In the lab, CrCl3 (P3212) shows an ordered moment of 2.82 μB (for Cr, 4.2 K). When trigonal CrCl$_{3}$ (P3$_{2}$12) is calculated with r2SCAN+rVV10, the highest spin moment of any atom is 2.700 μB.
We ran HSEsol on MnPtF6 (R-3) (remark: not the ground state) and found that its highest spin moment of any atom is 4.122 μB.
We ran DFT-r2SCAN on rhombohedral Rb$_{4}$SrMn$_{3}$F$_{12}$ (R$\bar{3}$m) and found that its highest spin moment of any atom is 4.600 μB.
We ran PBE+D3(BJ) on Ruddlesden–Popper Sr$_{3}$Co$_{2}$O$_{5}$Cl$_{2}$ (-0.75% uniaxial strain along [110]) (remark: doubtful) and found that its highest spin moment of any atom is 1.249 μB.
When a sheet of CoCl$_{2}$ (+2.4% biaxial strain in its plane) is calculated with DFT-PBE, the highest spin moment of any atom is 2.522 μB, the energy relative to the unstrained structure is 6.333 meV atom⁻¹ and the average in-plane stress (tensile positive) is 1.115 N/m.
We ran PBE+U on tetragonal AuVF$_{6}$ (P4$_{2}$/mcm) and found that its highest spin moment of any atom is 0.000 μB.
When orthorhombic Hf$_{3}$Mn$_{2}$Cu$_{9}$P$_{7}$ (Amm2) is calculated with DFT-PBE, the highest spin moment of any atom is 3.150 μB.
When monoclinic CoNiO$_{2}$ (P2/m) (+2.4% biaxial strain in the (001) plane) is calculated with DFT-PBEsol (remark: doubtful: differences from other cells or methods may come from unequal k-meshes, smearings or other settings), the highest spin moment of any atom is 2.298 μB.